Calculated properties

rhombohedral In1 N5 Sc4 (space group R3̄m), biaxial ε_∥ = +0.75%, (101̄0) plane; DFT (PBE) (remark: doubtful: the result may have an error that comes from the set-up or the analysis); m_e* 0.38 m0
trigonal Cr1 Mo1 N2 (space group P3̄m1), +2.4% biaxial strain parallel to (0001), zero out-of-plane strain; WC (remark: doubtful); DOS near E_F (about ±0.2 eV) 0.735 states/eV per atom; average v_F 4.037 10⁵ m/s
Cu6SnSi (space group Pmm2), -1.2% uniaxial strain along [010]; AM05; DOS near E_F (about ±0.2 eV) 0.242 states/eV per atom; energy relative to the unstrained structure 0.584 meV atom⁻¹; uniaxial stress (+ tensile, − compressive) -1.069 GPa
hexagonal Cd1 Zn1 (space group P6̄m2); r2SCAN+D3(BJ); DOS near E_F (about ±0.2 eV) 0.246 states/eV per atom; average v_F 12.74 10⁵ m/s
NiAs-type MoN, uniaxial strain ∥ [11̄00]: -2%; DFT (PBE) (remark: doubtful: the k-mesh, or the interpolation on it, may be too coarse); DOS near E_F (about ±0.2 eV) 0.479 states/eV per atom; average v_F 6.832 10⁵ m/s
tetragonal Ag1 Nd1 O2 (space group I4₁/amd); SevenNet-0 (machine-learned potential); volume 16.1 Å^3/atom
orthorhombic Mg2 O5 Zn3 (space group Imm2), biaxial ε_∥ = +0.5%, (001) plane; DFT (PBEsol); m_e* 0.24 m0
orthorhombic C2 Mo1 V1 (space group Pmma), biaxial ε_∥ = +1.5%, (010) plane; DFT (PBE); DOS near E_F (about ±0.2 eV) 0.627 states/eV per atom; energy relative to the unstrained structure 9.417 meV atom⁻¹; average in-plane normal stress (+ tensile, − compressive) 9.880 GPa
tetragonal Cl6 Cs1 Pb2 Rb1 (space group P4/mmm); MACE-MPA-0+D3(BJ) (machine-learned potential); volume 36.4 Å^3/atom
tetragonal Ge1 Pb1 Sn2 (space group P4̄m2); vdW-DF2; bulk modulus B_0 26 GPa
monoclinic Al2 In1 Ni1 (space group P2/m), biaxial ε_∥ = +2.4%, (001) plane; DFT (PBE); lattice parameter a 5.417 Å; b-axis length 3.113 Å; c 8.516 Å; mass per unit volume 5.384 g/cm^3; nearest-neighbor distance averaged over all atoms 2.641 Å; shortest In–X distance (X in the first shell) 2.608 Å
monoclinic Hf1 O4 Sn1 (space group P2₁/m), biaxial ε_∥ = -0.5%, (010) plane; DFT (PBEsol); m_e* 0.42 m0